Q: What does LC-ωPBE-D3(BJ)/SMD//B3LYP-D4 give for the aqueous cleavage of the Si-O bond of Si-OH at a corner of the cube Si8O12, whose other corners bear H (a cluster model of SiO2) by water (helped by H3PO4) (with 3 extra explicit water molecules and 1 M etchant, via an associative route) (remark: this method missed its lab check; a structure keeps a stray imaginary mode)?
A: The Gibbs free energy change for forming the intermediate adduct from the separated reactants at 25 °C is 58.6 kJ mol⁻¹.

Task: estimate the r²SCAN+rVV10 result for La-doped polar orthorhombic HfO2 (Pca2₁) with La on 6.25% of cation sites and charge-compensating vacancies on 1.56% of O sites (-2% biaxial strain relative to the polar phase's (001) plane, lowest-energy orientation for this phase, one Hf30La2O63 SQS cell).
Answer: mean net Bader charge of La 2.13 e, mean net Bader charge of Hf 2.72 e and mean net Bader charge of O -1.36 e

Task: estimate the RPBE on r²SCAN geometries result for vacancy-mediated migration of bismuth in TiTaN2 [I41/amd, #141] (ordered alloy, substitutional on the N site, paired with a N vacancy) (remark: the same calculation in r2SCAN missed its lab check).
Answer: activation energy of diffusion at a fixed vacancy concentration 1.67 eV

Q: What does r2SCAN meta-GGA give for an O atom (bonded to 2 Ga and 1 Zn; 3.98 Å from the defect) at an O vacancy (charge +2; the missing O was bonded to 1 In and 2 Ga; nearest metals Ga at 2.0 Å, In at 2.6 Å, Zn at 2.8 Å, Ga at 2.8 Å and Ga at 3.2 Å) in InGaZnO4 in a low-density amorphous state at 5.24 g/cm³ (remark: such values missed their lab check; a learned potential made the glass; includes a lasting rearrangement of the glass; the sign means little, as η is near 1)?
A: The ¹⁷O quadrupole coupling constant (C_Q) is 5.26 MHz and the electric field gradient asymmetry parameter is 0.95.

Task: estimate the HSE06 ΔSCF on r²SCAN geometries result for an O atom (neighbours Zn at 2.01 Å (which has 5 O), In at 2.10 Å (6 O), In at 2.10 Å (5 O), In at 2.27 Å (6 O)) in amorphous In-Ga-Zn oxide (In:Ga:Zn = 5:1:3) (defect-free, quenched sample 6) (remark: not checked against measurements; a learned potential made the glass).
Answer: XPS chemical shift ΔE_b of the O 1s level relative to its mean in the defect-free film -0.38 eV

Task: estimate the r²SCAN-D4//ωB97X-D3(BJ) result for the product complex of the gas-phase ligand exchange Rh(Me-amd)(CO)2 + Si2H6 → RhH(CO)2 + CH3NC(CH3)N(CH3)SiH2SiH3 (singlet; Me-amd: N,N'-dimethylacetamidinate) (remark: not checked against measurements).
Answer: ΔH(298 K) relative to separated reactants -33.6 kJ mol⁻¹

Q: What does PBEsol on r²SCAN geometries give for V solute in AuAl2 [Fm-3m, #225] (rich limits from the elemental reference phases or the onset of spontaneous vacancy formation, neglecting secondary compound phases) (remark: the same calculation in r2SCAN missed its lab check)?
A: The equilibrium activation energy Q for diffusion via Al vacancies in the Au-rich limit, measured from its lowest-energy site is 2.18 eV and the Q (V_Al mechanism, equilibrium, Al-rich, from the most stable site) is 2.86 eV.

Task: estimate the PBE0-D3(BJ)/SMD//B3LYP-D4 result for HF-induced splitting of Ti(OH)3-OTi(OH)3 (TiO2 model cluster) at its Ti–O bond under aqueous conditions (1 further explicit water, [etchant] = 1 M, path with the metal binding the incoming group first) (remark: this method missed its lab check; the change with temperature is unreliable; the metal has fewer neighbors than in many solids, so may react far more easily than its film; the metal may hold too few waters; ωB97M-V's barriers on metals are below measured ones; forms with a further bridge, which can be much lower, were left out).
Answer: lg(k/s⁻¹) per bond from Eyring theory at 80 °C and c(etchant) = 1 mol/L 4.1

Task: estimate the r2SCAN meta-GGA result for Rh migration by the vacancy mechanism in WSi2 [I4/mmm] (on Si's site, paired with a vacancy of Si, rich limits set by the pure elements or spontaneous vacancies, ignoring other compounds) (remark: this method missed its lab check; may not be converged with the cell's size; an upper bound; diffusion in real samples may be far faster).
Answer: Q with thermal equilibrium vacancies (W-rich limit) 2.16 eV and Q with thermal equilibrium vacancies (Si-rich limit) 2.63 eV

Task: estimate the r2SCAN meta-GGA result for Mg(Si)-Si(N) in β-Si3N4 (charge -1, C1 symmetry, local vibrational mode: the 3rd highest of 6, mostly of atoms other than the defect's Mg) (remark: the structure may be metastable in r2SCAN; may lie within the host's longitudinal optical band).
Answer: harmonic wavenumber shift Δν for ¹⁵N-for-¹⁴N substitution at one nitrogen atom 1.92 Å from the defect's magnesium -26.1 1/cm

Task: estimate the r²SCAN+rVV10 result for the band of the symmetric N-C stretch of CH3 bonded to N (one mode per cell) at the reacting site after the step SiMe3(NMe2) → SiMe3* + NMe2* on InAs(110), clean surface (cell area 1.6 nm²) (remark: not checked against measurements; the product may have lower forms).
Answer: out-of-plane IR intensity per cell 15 km/mol

Q: What does transition-state theory on ωB97M-V//r²SCAN+rVV10 give for the ligand transfer F* + AlCl2(CH3) → Cl* + AlFCl(CH3), which hands Cl to a top Al atom (originally bonded to 4 F and 2 O) on amorphous AlOF (1.39 nm² cell) (remark: r2SCAN+rVV10 missed its lab check on barriers; a lower path may exist; one site of one small amorphous model; the barrier may be largely the molecule's release from another site; the products lie above the transition state; the starting site has a lower form)?
A: The log10(k/s⁻¹) from the adsorbed state at 150 °C is -4.3, the log10(k/s⁻¹) from the adsorbed state at 250 °C is -1.3 and the log10(k/s⁻¹) from the adsorbed state at 350 °C is 0.7.

Task: estimate the r2SCAN meta-GGA result for AFE Pbca Hf0.5Zr0.5O2 containing substitutional N (3.12% of anion sites) and compensating O vacancies (1.56% of O sites) (-2% biaxial strain relative to the polar phase's (001) plane, lowest-energy orientation for this phase, one Hf16Zr16O61N2 SQS cell) (remark: not checked against measurements).
Answer: theoretical energy gap (counting any defect levels) 3.74 eV

Q: What does rev-vdW-DF2 give for an ordered monolayer of the alkyne C12H5F17 (R-C≡CH → RCC* + ½ H2, R = 1H,1H,2H,2H-perfluorodecyl) on clean aluminum (111) surface (2.42 molecules/nm², 1 per cell) (remark: this kind of calculation missed its lab check; such tilts were far too large)?
A: The chain tilt θ_t away from the perpendicular to the surface is 56 °.

Task: estimate the rev-vdW-DF2 on r²SCAN+rVV10 geometries result for the reaction Si-Si + HBr → Si-Br + H-Si of one molecule with one Si-Si bond in a-SiO_x with x = 1.75 (simulation cell: Si40O70) (at a 2.35 Å bond chosen as representative, where the Si under attack is bound to 3 O and 1 Si and the departing Si to 3 O and 1 Si, the latter's back bonds at 106°, 109° and 117° to the bond) (remark: the same calculation in r2SCAN+rVV10 missed its lab check on reaction energies; the glass is a bond-switching model; other bonds change too).
Answer: ΔE_r with respect to the isolated gas molecule and the empty glass host (exothermic if < 0) 1.03 eV

Task: estimate the HSE06 ΔSCF on r²SCAN geometries result for N(P)-S(P) in cubic InP [F-43m, #216] (charge +1, atom: N with 4 In at 2.22 to 2.27 Å, part of the defect) (remark: such values missed their lab check; one k-point can split like atoms by about 0.3 eV).
Answer: ΔE_B(N 1s) relative to N_P (q = 0) 0.29 eV

Q: What does PBEsol at r²SCAN's lattice give for interstitial H in CaF2 [Fm-3m] (charge +1, D2h symmetry, local vibrational mode: the 3rd highest of 3, a bend or wag of H across its bonds to F and F)?
A: The vibrational frequency in the harmonic approximation is 990 1/cm.

Q: What does r²SCAN ΔSCF on r²SCAN+rVV10 geometries give for an O atom (bonded to C, and to Ga of the surface; accepting an H bond from O) of intact adsorbed acetylacetone (enol) on clean (110)-oriented In0.5Ga0.5As surface (adsorption density 0.69 nm⁻²) (remark: its lab check passed, but had no case like this; the alloy is an ordered stand-in; less sure, as electrons probably drifted into a level that the hole pulls down)?
A: The O 1s BE (vs. E_vac of the adsorbate-free surface, one-point calibration to experiment) is 537.39 eV.

Q: What does rev-vdW-DF2 give for the band of the N-C stretch of CH2 bonded to C and N (mixed with the rock of CH3 bonded to C; C-C stretch of CH3 bonded to C; the lower in wavenumber of 2 such; one mode per cell) at the reacting site before the step (O)2Hf(NEtMe)2* + H2O → (O)2Hf(NEtMe)(OH)* + HNEtMe (earlier: Hf(NEtMe)4 binds at O-H and loses NEtMe as HNEtMe, then the grafted group loses NEtMe as HNEtMe to another O-H) on amorphous SiO2 with 4.1 OH/nm² (cell area 1.5 nm²) (remark: one small patch, and a learned potential made the glass)?
A: The average bond length for the stretching mode is 1.460 Å.

Q: What does binary-encounter-Bethe (BEB) theory on G0W0 levels//ωB97X-D3(BJ) give for gaseous SiH(OMe)2 (name: hydridodimethoxosilicon) (remark: this method missed its lab check)?
A: The maximum total EI cross section is 13.0 Å².

Task: estimate the r²SCAN+rVV10 result for one H2 molecule in amorphous GeO2 (at one cell's lowest site, centred 3.01 Å from the nearest atom of the undisturbed glass, closest contact H to O 2.75 Å, at rest) (remark: a learned potential made the glass).
Answer: net Bader charge on the molecule 0.00 e, molecular bond length 0.748 Å, Δr_max of the host atoms 0.03 Å and deformation energy of the glass 0.00 eV

Task: estimate the r²SCAN+rVV10 result for the reaction Zn(C2H5)2(g) + H* → ZnC2H5* + C2H6(g) (exchange with a surface group; the molecule's C atom bonds to the surface group's H atom, and the rest of the molecule stays on the surface) at a surface N atom on H-covered GaN(000-1) (H on three top atoms in four, 1.05 nm² cell) (remark: not checked against measurements).
Answer: surface reaction barrier from the adsorbed reactant, E_act 1.08 eV, E_TS relative to separated reactants -0.16 eV, reverse barrier from the adsorbed products 1.05 eV and effective energy barrier including the desorption step (largest climb from any state to any later state) 1.08 eV

Task: estimate the harmonic transition-state theory on rev-vdW-DF2 result for the reaction dmap* + CH3CH2OH* → Hdmap* + CH3CH2O* on Ni(111) (Hdmap: 1-dimethylamino-2-propanol, dmap: 1-dimethylamino-2-propoxide) (remark: this method missed its lab check on barriers; the saddle has no imaginary mode on a rigid slab).
Answer: log10 of the site-normalized forward rate constant in s⁻¹ at unit coverages, 200 °C 7.9, log10 of the site-normalized forward rate constant in s⁻¹ at unit coverages, 300 °C 8.6, log10 of the site-normalized forward rate constant in s⁻¹ at unit coverages, 400 °C 9.0 and log10 k_b (s⁻¹ per site, unit coverages) at 300 °C 10.0

Q: What does GGA-PBEsol give for the band of the symmetric C-H stretch of CH3 bonded to Si (3 modes per cell) at the reacting site after the step SiMe3(NMe2) → SiMe3* + NMe2* on bare β-Ga2O3(010) (1.4 nm² cell) (remark: not checked against measurements; the product may have lower forms; rough, from few k-points)?
A: The in-plane IR intensity per cell (x + y) is 97 km/mol.

Q: What does optB86b-vdW give for a bilayer of H-WSTe (S-W-Te from the bottom) in AbA CaC stacking (stacking written from the bottom layer up, anion sites capitalized) (remark: not checked against measurements; rough, as the gap is nearly or fully closed)?
A: The electrostatic potential of the top vacuum region relative to the bottom one is 2645.0 mV, the in-plane rigid-layer mode frequency is 12.4 1/cm and the rigid-layer LBM frequency is 25.2 1/cm.

Q: What does r²SCAN ΔSCF on r²SCAN+rVV10 geometries give for a Cl atom (bonded to 2 Zn of the surface) of reacted BCl3 (split into BCl2 (on O and Zn) and Cl (on Zn)) on bare (10-10) facet of hexagonal wurtzite ZnO (adsorption density 0.75 nm⁻²) (remark: its lab check passed, but had no case like this; other products may be lower)?
A: The Cl 2p3/2 BE (vs. E_vac of the adsorbate-free surface, one-point calibration to experiment) is 203.77 eV.

Q: What does HSE06 hybrid DFT give for Be(Al)-Ti(Al) in 2H-AlN (charge -1, spin 1/2, about Cs symmetry, nucleus: Be with 4 N at 1.81 to 1.88 Å, part of the defect, 2.86 Å from the atom with the most spin)?
A: The smallest-magnitude principal ⁹Be hyperfine value is -0.59 MHz, the principal hyperfine value of Be-9, middle in magnitude is 0.63 MHz and the largest-magnitude principal ⁹Be hyperfine value is 0.80 MHz.

Q: What does PBEsol ΔSCF on r²SCAN+rVV10 geometries give for a surface Ga atom (bonded to 3 As, and to N of the adsorbate; 0.2 Å below the adsorbate-free surface's top heavy atom) beside intact adsorbed HfCp(NMe2)3 on bare GaAs(110) (coverage 0.74 per nm²) (remark: its lab check passed, but had no case like this; its calibration, in a metal, may not carry over)?
A: The Ga 2p3/2 BE (vs. E_vac of the adsorbate-free surface, one-point calibration to experiment) is 1121.54 eV.

Q: What does r²SCAN on HSE06 geometries give for Ga on Al's site next to La on Al's site in alpha-Al2O3 [R-3c] (charge +2, spin 1, about C1 symmetry, nucleus: O with 4 Al at 1.85 to 2.00 Å, 2.51 Å from the atom with the most spin)?
A: The ¹⁷O quadrupole coupling constant is 1.50 MHz and the N↑ − N↓ in the atom's Voronoi cell is 0.068 electrons.

Q: What does one-shot HSE06 on r²SCAN+rVV10 orbitals and geometries give for an unsupported (111) nanosheet comprising 6 cationic layers of m-Hf0.5Zr0.5O2 (P21/c) (Hf and Zr in alternate planes, bare, doped with 2 N for O and 1 O vacancy per 49 Å² cell, dopants in the outermost cation layer) (remark: not checked against measurements; the k-mesh can miss a band edge)?
A: The vacuum level on the side nearer the dopants minus the valence band edge energy is 6.66 eV, the IP (far surface) is 7.45 eV, the electron affinity χ on the dopant side is 2.01 eV, the surface electron affinity on the side of the slab furthest from the dopant atoms is 2.80 eV and the theoretical energy gap (counting any surface states) is 4.65 eV.

Task: estimate the r²SCAN molecular dynamics result for one impact of a neutral 50 eV Ar atom on pristine Cu(111) (0 K slab, normal-incidence trajectory whose line lies 1.39 Å and 1.43 Å from two Cu atoms at the top) (remark: one trajectory, not a mean).
Answer: final kinetic energy of the scattered Ar atom 2.88 eV, fraction of incident energy retained by the reflected Ar 5.8 %, Ar reflection angle (from the surface normal) 4 ° and angle between the incoming and outgoing velocity vectors of the reflected argon 176 °

Q: What does RPBE give for C diffusion along the coincidence interface of Rh(111) with bcc Ta(110) (surface cell ratio 6:5, misorientation 19.5°, Ta strain ε1 = -0.4%, ε2 = -2.4%) (remark: the same calculation in r2SCAN missed its lab check; an idealized interface; the defect probably lies lower away from the interface)?
A: The excess energy of C on an interstitial site over the most favorable C configuration there is 0.00 eV.